Simulation summary

PET-OMAD-S (machine-learned potential) gives trigonal Al1 B5 Sb6 (No. 156) a C44 of 45.76 GPa.
Stillinger-Weber (force field) gives rhombohedral Cd1 Se2 Te5 Zn6 (No. 160) a C44 of 23.47 GPa, an isotropic Poisson ratio (VRH) of 0.320, a longitudinal acoustic velocity (polycrystalline average) of 4.047 km/s, an aggregate shear-wave velocity V$_{S}$ of 2.082 km/s and a Debye temperature (elastic) of 230.3 K.
PBE+D3(BJ) gives hexagonal As1 Bi1 Na6 (No. 187) (remark: doubtful) a C44 of 8.69 GPa, an isotropic Poisson ratio (VRH) of 0.268, a longitudinal acoustic velocity (polycrystalline average) of 3.392 km/s, an aggregate shear-wave velocity V$_{S}$ of 1.911 km/s and a Debye temperature (elastic) of 211.3 K.
PBEsol gives cubic Hg1 Li1 (No. 221) (on the lattice of LiMg) a C44 of 19.86 GPa, an isotropic Poisson ratio (VRH) of 0.233, a longitudinal acoustic velocity (polycrystalline average) of 2.007 km/s, an aggregate shear-wave velocity V$_{S}$ of 1.184 km/s and a Debye temperature (elastic) of 144.4 K.
PET-OMAD-S (machine-learned potential) predicts that InAl2Sb3 (I-4m2) has a C44 of 31.92 GPa, an isotropic Poisson ratio (VRH) of 0.274, an empirically estimated Vickers hardness of 3.774 GPa, a longitudinal acoustic velocity (polycrystalline average) of 4.090 km/s, an aggregate shear-wave velocity V$_{S}$ of 2.283 km/s and a Debye temperature (elastic) of 241.3 K.
PBEsol predicts that platinum has a C44 of 79.91 GPa. When it is measured, the C44 is 76.5 GPa (fcc).
PET-OMAD-S (machine-learned potential) predicts that rhombohedral Al5 As2 P2 Sb1 (No. 160) has a C44 of 31.41 GPa.
PET-OMat-S (machine-learned potential) gives tetragonal Cu1 Fe1 Li2 O4 (No. 119) a C44 of 82.10 GPa, an isotropic Poisson ratio (VRH) of 0.243, a longitudinal acoustic velocity (polycrystalline average) of 7.229 km/s, an aggregate shear-wave velocity V$_{S}$ of 4.214 km/s and a Debye temperature (elastic) of 670.4 K.
PET-OMat-S (machine-learned potential) gives tetragonal K1 Li1 N2 Zr1 (No. 115) a C44 of 7.11 GPa and an isotropic Poisson ratio (VRH) of 0.314.
EAM (force field) predicts that tetragonal Co1 Cu1 Ni2 (No. 119) has a C44 of 111.8 GPa, an isotropic Poisson ratio (VRH) of 0.305, a longitudinal acoustic velocity (polycrystalline average) of 5.487 km/s, an aggregate shear-wave velocity V$_{S}$ of 2.906 km/s and a Debye temperature (elastic) of 432.6 K.
PET-OMat-S+D3(BJ) (machine-learned potential) gives hexagonal C2 Si1 Ti1 (No. 186) a C44 of 38.69 GPa, an isotropic Poisson ratio (VRH) of 0.321, a longitudinal acoustic velocity (polycrystalline average) of 8.870 km/s, an aggregate shear-wave velocity V$_{S}$ of 4.554 km/s and a Debye temperature (elastic) of 670.2 K.
MACE-MPA-0 (machine-learned potential) predicts that LaScB2O6 (R-3) has a C44 of 42.01 GPa, an isotropic Poisson ratio (VRH) of 0.337, a longitudinal acoustic velocity (polycrystalline average) of 6.766 km/s, an aggregate shear-wave velocity V$_{S}$ of 3.357 km/s and a Debye temperature (elastic) of 489.3 K.
PET-MAD-S 1.6+D3(BJ) (machine-learned potential) predicts that trigonal ordered In$_{0.25}$Ga$_{0.75}$Se (No. 156) has a C44 of 9.20 GPa and an isotropic Poisson ratio (VRH) of 0.257.
MACE-MPA-0 (machine-learned potential) predicts that tetragonal Al8 La2 Ru1 (No. 123) has a C44 of 61.10 GPa.
r2SCAN+rVV10 gives L12 ScGa3 (Pm-3m) a C44 of 42.02 GPa, an isotropic Poisson ratio (VRH) of 0.274, a longitudinal acoustic velocity (polycrystalline average) of 4.827 km/s, an aggregate shear-wave velocity V$_{S}$ of 2.692 km/s and a Debye temperature (elastic) of 349.1 K.
GFN1-xTB (tight binding) predicts that tetragonal ordered Sn$_{0.2}$Si$_{0.3}$Ge$_{0.5}$ (No. 119) has a C44 of 32.97 GPa, an isotropic Poisson ratio (VRH) of 0.319, an empirically estimated Vickers hardness of 4.482 GPa, a longitudinal acoustic velocity (polycrystalline average) of 4.939 km/s, an aggregate shear-wave velocity V$_{S}$ of 2.545 km/s and a Debye temperature (elastic) of 290.9 K.